First-principles data

* bare TiN(100), reaction [C2H5O]* + MoF6 → F* + [C2H5O]MoF5 at a full inhibitor layer of ethanol (bound by EtOH → C2H5O* + ½ H2; 6.7 per nm²), 1.78 nm² cell, gas at 10 Pa: transition-state theory on r²SCAN+rVV10 (remark: not checked against measurements; each molecule is taken to wait as the bound ion; from a constrained structure, not a true saddle; other bonds change too; with estimated vibrations) log10 of the reverse rate constant in s⁻¹ at 400 °C 5.7